Within r2SCAN-D4/SMD//B3LYP-D4, the aqueous reaction with reactants H$_{2}$O$_{2}$ and GaCl$_{2}$(AsH$_{2}$)(H$_{2}$O) and products H$_{2}$O and GaCl$_{2}$(OAsH$_{2}$)(H$_{2}$O) (undissociated molecules at 1 mol/L in pure water, no explicit solvent) (remark: checked against only a few measurements) is found to have a Gibbs free energy of reaction at 25 °C of -302.0 kJ mol⁻¹.
Within ωB97M-V/C-PCM//B3LYP-D4, the aqueous reaction with reactants Si(CH$_{3}$)(OSiH$_{3}$)$_{3}$ and NH$_{2}$OH and products CH$_{4}$ and Si(ONH$_{2}$)(OSiH$_{3}$)$_{3}$ (undissociated molecules at 1 mol/L in pure water, no explicit solvent) (remark: checked against only a few measurements) is found to have a Gibbs free energy of reaction at 25 °C of -87.9 kJ mol⁻¹.
Within LC-ωPBE-D3(BJ)/SMD//B3LYP-D4, the aqueous reaction with reactants H$_{2}$O$_{2}$ and SiH(OH)(PH$_{2}$)(SiH$_{3}$) and products H$_{2}$O and Si(OH)$_{2}$(PH$_{2}$)(SiH$_{3}$) (undissociated molecules at 1 mol/L in pure water, no explicit solvent) (remark: checked against only a few measurements) is found to have a Gibbs free energy of reaction at 25 °C of -437.1 kJ mol⁻¹.
the forward reaction of the aqueous equilibrium HF + [Al(OH)$_{3}$(NH$_{2}$)]⁻ ⇌ NH$_{3}$ + [AlF(OH)$_{3}$]⁻ (undissociated molecules at 1 mol/L in pure water, no explicit solvent) was studied in PBE0-D3(BJ)/SMD//B3LYP-D4 (remark: checked against only a few measurements; the continuum hydrates HF too weakly; continuum solvation is poor at so high a charge), where its Gibbs free energy of reaction at 25 °C equals -138.0 kJ mol⁻¹.
the aq. reaction yielding SiH$_{3}$(NH$_{2}$) + SiF(NH$_{2}$)$_{2}$(OP(O)(OH)$_{2}$) from SiF(NH$_{2}$)$_{2}$(NHSiH$_{3}$) + H$_{3}$PO$_{4}$ (undissociated molecules at 1 mol/L in pure water, no explicit solvent) was studied in ωB97M-V/C-PCM//B3LYP-D4 (remark: checked against only a few measurements), where its Gibbs free energy of reaction at 25 °C equals -34.5 kJ mol⁻¹.
Within LC-ωPBE-D3(BJ)/SMD//B3LYP-D4, the aqueous reaction with reactants H$_{3}$PO$_{4}$ and SiH$_{2}$(OSiH$_{3}$)$_{2}$ and products P(O)(OH)$_{2}$(OSiH$_{2}$OSiH$_{3}$) and SiH$_{3}$(OH) (undissociated molecules at 1 mol/L in pure water, no explicit solvent) (remark: checked against only a few measurements) is found to have a Gibbs free energy of reaction at 25 °C of 9.8 kJ mol⁻¹.
Within ωB97M-V/C-PCM//B3LYP-D4, the aqueous reaction Si(OH)3(N(CH3)2) + H3PO4 → CH3(NHCH3) + Si(OH)3(OP(O)(OH)2) (undissociated molecules at 1 mol/L in pure water, no explicit solvent) (remark: checked against only a few measurements) is found to have a Gibbs free energy of reaction at 25 °C of -51.4 kJ mol⁻¹.
the aqueous reaction NH3 + SiF(OH)2(OSiH3) → SiF(OH)2(NH2) + SiH3(OH) (undissociated molecules at 1 mol/L in pure water, no explicit solvent) was studied in ωB97M-V/SMD//B3LYP-D4 (remark: checked against only a few measurements), where its Gibbs free energy of reaction at 25 °C equals 43.8 kJ mol⁻¹ and its electronic energy of reaction equals 48.5 kJ mol⁻¹.
the aqueous reaction H2O + Y(OH)2(OY(OH)2(H2O))(H2O) → Y(OH)3(H2O) + Y(OH)3(H2O) (undissociated molecules at 1 mol/L in pure water, no explicit solvent) was studied in r2SCAN-D4/SMD//B3LYP-D4 (remark: checked against only a few measurements), where its Gibbs free energy of reaction at 25 °C equals 46.5 kJ mol⁻¹.
the aqueous reaction with reactants HF and Si(OH)$_{2}$(NH$_{2}$)(OSiH$_{3}$) and products SiF(OH)$_{2}$(NH$_{2}$) and SiH$_{3}$(OH) (undissociated molecules at 1 mol/L in pure water, no explicit solvent) was studied in r2SCAN-D4/SMD//B3LYP-D4 (remark: checked against only a few measurements; the continuum hydrates HF too weakly), where its Gibbs free energy of reaction at 25 °C equals -35.5 kJ mol⁻¹.
the reaction of Ti(OH)$_{3}$(OTi(OH)$_{3}$) with HCl in water to yield TiCl(OH)$_{3}$ and Ti(OH)$_{4}$ (undissociated molecules at 1 mol/L in pure water, no explicit solvent) was studied in DLPNO-CCSD(T)/CBS//B3LYP-D4 plus ωB97M-V/SMD solvation (remark: checked against only a few measurements), where its Gibbs free energy of reaction at 25 °C equals -15.0 kJ mol⁻¹.
Within DLPNO-CCSD(T)/CBS//B3LYP-D4 plus ωB97M-V/SMD solvation, the aqueous reaction with reactants HF and SiF$_{2}$(NHSiH$_{3}$)$_{2}$ and products SiF$_{3}$(NHSiH$_{3}$) and SiH$_{3}$(NH$_{2}$) (undissociated molecules at 1 mol/L in pure water, no explicit solvent) (remark: checked against only a few measurements; the continuum hydrates HF too weakly) is found to have a Gibbs free energy of reaction at 25 °C of -56.7 kJ mol⁻¹.
the aqueous reaction HF + Si(OH)3(OSiF2(OSi(OH)3)) → Si(OH)4 + Si(OH)3(OSiF3) (undissociated molecules at 1 mol/L in pure water, no explicit solvent) was studied in r2SCAN-D4/SMD//B3LYP-D4 (remark: checked against only a few measurements; the continuum hydrates HF too weakly), where its Gibbs free energy of reaction at 25 °C equals -18.5 kJ mol⁻¹.
the aqueous reaction H2O + SiH2Br(SiH3) → HBr + SiH2(OH)(SiH3) (undissociated molecules at 1 mol/L in pure water, no explicit solvent) was studied in r2SCAN-D4/SMD//B3LYP-D4 (remark: checked against only a few measurements), where its Gibbs free energy of reaction at 25 °C equals 11.9 kJ mol⁻¹.
the aqueous reaction with reactants NH$_{2}$OH and Si(OH)$_{2}$(SiH$_{3}$)$_{2}$ and products Si(OH)$_{2}$(ONH$_{2}$)(SiH$_{3}$) and SiH$_{4}$ (undissociated molecules at 1 mol/L in pure water, no explicit solvent) was studied in DLPNO-CCSD(T)/CBS//B3LYP-D4 plus ωB97M-V/SMD solvation (remark: checked against only a few measurements), where its Gibbs free energy of reaction at 25 °C equals -112.3 kJ mol⁻¹.
Within DLPNO-CCSD(T)/CBS//B3LYP-D4 plus ωB97M-V/SMD solvation, the aqueous reaction HF + Si(OH)3(C(SiH3)3) → SiF(OH)3 + SiH3(CH(SiH3)2) (undissociated molecules at 1 mol/L in pure water, no explicit solvent) (remark: checked against only a few measurements; the continuum hydrates HF too weakly) is found to have a Gibbs free energy of reaction at 25 °C of -124.5 kJ mol⁻¹.
the aqueous reaction with reactants H$_{2}$O$_{2}$ and SiH(GeH$_{3}$)(SiH$_{3}$)$_{2}$ and products H$_{2}$O and SiH(SiH$_{3}$)$_{2}$(OGeH$_{3}$) (undissociated molecules at 1 mol/L in pure water, no explicit solvent) was studied in DLPNO-CCSD(T)/CBS//B3LYP-D4 plus ωB97M-V/SMD solvation (remark: checked against only a few measurements), where its Gibbs free energy of reaction at 25 °C equals -408.9 kJ mol⁻¹.
Within ωB97M-V/C-PCM//B3LYP-D4, the aqueous reaction with reactants CH$_{3}$C(O)OOH and GeHF$_{2}$(SiH$_{3}$) and products CH$_{3}$COOH and GeHF$_{2}$(OSiH$_{3}$) (undissociated molecules at 1 mol/L in pure water, no explicit solvent) (remark: checked against only a few measurements) is found to have a Gibbs free energy of reaction at 25 °C of -440.9 kJ mol⁻¹.
Within ωB97M-V/C-PCM//B3LYP-D4, the aqueous reaction HF + H11N5Si3 (SMILES N[Si]1(N)N[SiH2]N[SiH2]N1) → SiF(NH2)2(NHSiH2NHSiH2NH2) (undissociated molecules at 1 mol/L in pure water, no explicit solvent) (remark: checked against only a few measurements) is found to have a Gibbs free energy of reaction at 25 °C of -68.6 kJ mol⁻¹.
Within DLPNO-CCSD(T)/CBS//B3LYP-D4 plus ωB97M-V/SMD solvation, the reaction of SiF$_{3}$(OS(O)$_{2}$(OH)) with HF in water to yield SiF$_{4}$ and H$_{2}$SO$_{4}$ (undissociated molecules at 1 mol/L in pure water, no explicit solvent) (remark: checked against only a few measurements; the continuum hydrates HF too weakly) is found to have a Gibbs free energy of reaction at 25 °C of -62.6 kJ mol⁻¹.
Si(CH$_{3}$)(OSiH$_{3}$)$_{3}$(aq) + H$_{2}$SO$_{4}$(aq) → Si(CH$_{3}$)(OSiH$_{3}$)$_{2}$(OS(O)$_{2}$(OH))(aq) + SiH$_{3}$(OH)(aq) (undissociated molecules at 1 mol/L in pure water, no explicit solvent) was studied in ωB97M-V/C-PCM//B3LYP-D4 (remark: checked against only a few measurements), where its Gibbs free energy of reaction at 25 °C equals 15.3 kJ mol⁻¹.
the reaction H3PO4 + GeF(OH)2(OSiH3) → P(O)(OH)2(OGeF(OH)2) + SiH3(OH) in aqueous solution (un-ionized molecules at 1 M in pure water, without explicit solvation) was studied in r2SCAN-D4/SMD//B3LYP-D4 (remark: checked against only a few measurements), where its Gibbs free energy of reaction at 25 °C equals 6.3 kJ mol⁻¹.
Within r2SCAN-D4/SMD//B3LYP-D4, the aq. reaction yielding HCl + P(O)(OH)$_{2}$(OGe(OH)$_{3}$) from H$_{3}$PO$_{4}$ + GeCl(OH)$_{3}$ (undissociated molecules at 1 mol/L in pure water, no explicit solvent) (remark: checked against only a few measurements) is found to have a Gibbs free energy of reaction at 25 °C of 34.8 kJ mol⁻¹.
Within LC-ωPBE-D3(BJ)/SMD//B3LYP-D4, the reaction of SiF$_{3}$(OB(OH)$_{2}$) with H$_{3}$PO$_{4}$ in water to give SiF$_{3}$(OP(O)(OH)$_{2}$) and B(OH)$_{3}$ (undissociated molecules at 1 mol/L in pure water, no explicit solvent) (remark: checked against only a few measurements) is found to have a Gibbs free energy of reaction at 25 °C of 7.9 kJ mol⁻¹.
the aqueous reaction HF + H10N6Si4 (SMILES N1[SiH]2N[SiH]3N[SiH]1N[SiH](N2)N3) → H11FN6Si4 (SMILES N[SiH]1N[SiH]2N[SiH](F)N[SiH](N1)N2) (undissociated molecules at 1 mol/L in pure water, no explicit solvent) was studied in PBE0-D3(BJ)/SMD//B3LYP-D4 (remark: checked against only a few measurements; the continuum hydrates HF too weakly), where its Gibbs free energy of reaction at 25 °C equals -134.1 kJ mol⁻¹.
the aqueous reaction with reactants H$_{2}$O and SiH$_{2}$(OH)(SiH$_{2}$SiH$_{3}$) and products SiH$_{2}$(OH)$_{2}$ and Si$_{2}$H$_{6}$ (undissociated molecules at 1 mol/L in pure water, no explicit solvent) was studied in ωB97M-V/C-PCM//B3LYP-D4 (remark: checked against only a few measurements), where its Gibbs free energy of reaction at 25 °C equals -119.5 kJ mol⁻¹.
the aqueous reaction H2O + H16OSi10 (SMILES O[Si]12[SiH2][SiH]3[SiH2][SiH]([SiH2][SiH]([SiH2]3)[SiH2]1)[SiH2]2) → H18O2Si10 (SMILES O[Si]1(O)[SiH2][SiH]2[SiH2][SiH]([SiH3])[SiH2][SiH]([SiH2]2)[SiH2]1) (undissociated molecules at 1 mol/L in pure water, no explicit solvent) was studied in r2SCAN-D4/SMD//B3LYP-D4 (remark: checked against only a few measurements), where its Gibbs free energy of reaction at 25 °C equals -52.6 kJ mol⁻¹.
Within ωB97M-V/SMD//B3LYP-D4, the aqueous reaction with reactants Si(NH$_{2}$)$_{3}$(NHSiF$_{3}$) and H$_{2}$O and products SiF$_{3}$(NH$_{2}$) and Si(OH)(NH$_{2}$)$_{3}$ (undissociated molecules at 1 mol/L in pure water, no explicit solvent) (remark: checked against only a few measurements) is found to have a Gibbs free energy of reaction at 25 °C of -38.8 kJ mol⁻¹ and an electronic energy of reaction of -18.6 kJ mol⁻¹.
Within ωB97M-V/C-PCM//B3LYP-D4, the aqueous reaction with reactants CH$_{3}$C(O)OOH and Si$_{2}$H$_{6}$ and products CH$_{3}$COOH and SiH$_{2}$(OH)(SiH$_{3}$) (undissociated molecules at 1 mol/L in pure water, no explicit solvent) (remark: checked against only a few measurements) is found to have a Gibbs free energy of reaction at 25 °C of -405.1 kJ mol⁻¹.
Within LC-ωPBE-D3(BJ)/SMD//B3LYP-D4, the aqueous reaction with reactants SiHF(SiH$_{3}$)$_{2}$ and H$_{2}$O and products SiHF(OH)(SiH$_{3}$) and SiH$_{4}$ (undissociated molecules at 1 mol/L in pure water, no explicit solvent) (remark: checked against only a few measurements) is found to have a Gibbs free energy of reaction at 25 °C of -98.5 kJ mol⁻¹.
Within DLPNO-CCSD(T)/CBS//B3LYP-D4 plus ωB97M-V/SMD solvation, the aqueous reaction HCl + Si(OH)4 → H2O + SiCl(OH)3 (undissociated molecules at 1 mol/L in pure water, no explicit solvent) (remark: checked against only a few measurements) is found to have a Gibbs free energy of reaction at 25 °C of 10.3 kJ mol⁻¹.
the aqueous reaction HOOCCOOH + Zn(OH)(OGa(OH)2(H2O))(H2O)2 → Zn(OH)(OC(O)(C(O)(OH)))(H2O)2 + Ga(OH)3(H2O) (undissociated molecules at 1 mol/L in pure water, no explicit solvent) was studied in PBE0-D3(BJ)/SMD//B3LYP-D4 (remark: checked against only a few measurements), where its Gibbs free energy of reaction at 25 °C equals -6.7 kJ mol⁻¹.